crystal, symmetry, case, observed, functional, remark, CBM depth below vacuum [eV]
CdZnSSe, P3m1, "(11-20) face, film thickness 8.1 Å", -, PBEsol, -, 4.03
CuPt-ordered InGaSb2, R3m, "(11-20) surface, 9.1 Å film", -, HSE06, -, 3.68
PbSnSTe, R3m, "(11-20) face, film thickness 8.8 Å", -, HSE06, -, 3.44
HfSnO4, P-421m, "(100) surface, 9.7 Å film", -, PBE, -, 5.45
Ge2TeS, -, nanosheet, -, PBEsol, -, 3.43
CuInP2Se6, P-31c, "sheet, 2 layers", -, PBE+D3(BJ), -, 4.84
beta-LiAsSe2, -, "(010) face, film thickness 13.5 Å", -, PBEsol, -, 4.62
Zn2SSe, R3m, "(11-20) face, film thickness 3.9 Å", -, PBE+D3(BJ), -, 3.22
In2AlP2As, Imm2, "(100) surface, 8.3 Å film", -, rev-vdW-DF2, "doubtful: the k-points may have missed a band edge, or a crossing of bands", 4.10
Tl2O, R-3m, "sheet, 1 layer", -, r²SCAN+D4, -, 3.78
silicon diselenide (SiSe2), I-42d, "(110) face, film thickness 8.5 Å", -, HSE06@PBE, -, 4.02
Sb2Se2Te, R-3m, "nanosheet, 3-layer", -, r²SCAN+D3(BJ), -, 4.59
α-platinum(IV) oxide, P63mc, "nanosheet, 1-layer-thick film", -, vdW-DF-cx, -, 5.44
tantala (Ta2O5), Cmmm, "(110) face, film thickness 3.7 Å", Ta2O5 (phase not stated): electron affinity = 3.2 eV, PBE, -, 3.92
GaAlNAs, P3m1, "(11-20) face, film thickness 5.4 Å", -, PBE, -, 4.62
LiGaS2, Pna21, "(100) surface, 6.5 Å film", -, PBE0@PBE, -, 2.79